First-principles data

HSE gives the Al4CdO7 (110) surface (C2/c) (terminated by O over Al, from the bulk band edges) a CBM depth below vacuum of 2.85 eV.

r2SCAN with HSE06 band edges predicts that Ti vacancy in LiNbO3-type ZnTiO3 (R3c) has a (+/4−) thermodynamic transition level above the valence band edge of 1.57 eV and a (+/4−) thermodynamic transition level below the conduction band edge of 3.00 eV.

r²SCAN predicts that the Ti5CN4 (10-110) surface (R-3m) (terminated by Ti5CN4 over Ti5CN4) has a work function Φ of 2.99 eV.

r²SCAN predicts that the NbTa5C6 (001) surface (C2/m) (terminated by a half-occupied layer of Ta2Nb over 3 C) has a work function Φ of 3.69 eV.

r2SCAN with HSE06 band edges gives O_{P} in Sr3P14 (P2_1/c) (atomic position 4e: 0.25, 0.0, 0.68) a (+/0) thermodynamic transition level above the valence band edge of 1.53 eV, a (+/0) thermodynamic transition level below the conduction band edge of 1.01 eV, a (0/−) thermodynamic transition level above the valence band edge of 1.56 eV, a (0/−) thermodynamic transition level below the conduction band edge of 0.98 eV, a (−/2−) thermodynamic transition level above the valence band edge of 1.97 eV and a (−/2−) thermodynamic transition level below the conduction band edge of 0.57 eV.

r²SCAN predicts that the W2CuBiO8 (010) surface (P-1) (terminated by a half-occupied layer of BiCu over O) has a γ_surf of 0.53 J m-2.

r²SCAN predicts that an isolated Fe impurity in ZnPtSc (Cmcm) (remark: it replaces Zn; with a chemical potential of -0.41 eV for the replaced atom) has a solution enthalpy referenced to the pure solute element of 0.65 eV.

r²SCAN predicts that the double perovskite calcium magnesium tungstate (10-1) surface (terminated by O over O) has a γ_surf of 1.33 J m-2.

r2SCAN with HSE06 band edges gives S_{As} in skutterudite cobalt triarsenide (growth conditions most conducive to defect formation) (remark: further charges may be stable) a defect formation energy with E_F halfway between the VBM and CBM of 0.99 eV.

r²SCAN gives migration of the Zr interstitial in germanium (+2 charge state, unpaired electrons: 2) a ΔE_m for three-dimensional migration of 1.58 eV.

HSE gives the strontium phosphinate (001) surface (C2/c) (terminated by HO over O, from the bulk band edges) an ionization energy of 8.04 eV.

HSE predicts that interstitial Sb in InAl4Sb5 (Imm2) (remark: further charges may be stable) has a (+/−) thermodynamic transition level above the valence band edge of 0.79 eV and a (+/−) thermodynamic transition level below the conduction band edge of 0.81 eV.

r2SCAN with HSE06 band edges gives Mg vacancy in BaMg3(CO3)4 (R32) (remark: further charges may be stable) a zero-phonon line (ZPL) for electron capture at q = -1 of 4.30 eV, a lattice relaxation energy for electron capture by the -1 charge state of 1.55 eV, an average phonon energy for electron capture in charge state -1 of 97 meV, a classical energy barrier to non-radiative electron capture by the defect in charge state -1 of 1.22 eV, a peak photon energy emitted if electron capture by the -1 charge state is radiative of 2.75 eV and a spectral width of the emission at T = 300 K (e⁻ capture, initial q = -1) of 0.94 eV.

r²SCAN gives Zr3InN2 (P6_3/mmc) a V/N of 15.6 A^3/atom.

r²SCAN predicts that one oxygen and one selenium atom with their lattice sites swapped in Bi2Se3O10 (C2/c) (charge: 0) (remark: ends as another defect, in which an exchanged atom lies far from the site that it was given) has a site-exchange energy for two neighboring atoms of 5.28 eV.

r²SCAN predicts that a self-trapped electron in Pb2ZrTiO6 (R3m) has a self-trapping energy of 0.39 eV, an energy level below the conduction band minimum of 1.16 eV and an energy cost of the lattice distortion of 0.77 eV.

r2SCAN+rVV10 predicts that V_{P}^{0} in BiBa3P (Pnma) (μ_P at the P-rich limit) has an E_f of 3.19 eV.

HSE predicts that N_{O} in ditin trioxide (R-3) (remark: further charges may be stable) has a (+/−) thermodynamic transition level above the valence band edge of 0.64 eV and a (+/−) thermodynamic transition level below the conduction band edge of 2.57 eV.

r²SCAN gives the GeSiS4 (101) surface (I-4) (terminated by a half-occupied layer of S over S and Si, from the bulk band edges) an ionization energy of 7.91 eV.

r2SCAN+U predicts that CrInSr3O6 (R-3c) has a shortest Cr–O distance of 2.02 Å, a shortest In–O distance of 2.22 Å and a shortest Sr–O distance of 2.51 Å.

HSE gives Mn migration by the interstitial mechanism in GaAs (F-43m) (zinc-blende, charge +1, unpaired electrons: 4) a ΔE_m for 3D migration of 0.33 eV.

r²SCAN gives the AlGd2Ge2 (100) surface (C2/c) (terminated by a half-occupied layer of Al over Ge) a γ_surf of 1.12 J m-2.

r2SCAN with HSE06 band edges gives S_{O} in Gd2S3-type yttrium(III) oxide (on the 4c site with fractional coordinates (0.03, 0.25, 0.39)) (remark: further charges may be stable) a (4+/2+) thermodynamic transition level above the valence band edge of 1.12 eV, a (4+/2+) thermodynamic transition level below the conduction band edge of 3.16 eV, a (2+/0) thermodynamic transition level above the valence band edge of 1.33 eV and a (2+/0) thermodynamic transition level below the conduction band edge of 2.94 eV.

r2SCAN+rVV10 with HSE06 band edges predicts that C vacancy in C18H15CrNO3 (P-1) (site 2i at 0.01 0.17 0.91, in equilibrium with the phases into which the crystal would decompose) has a defect formation energy with E_F halfway between the VBM and CBM of 0.82 eV.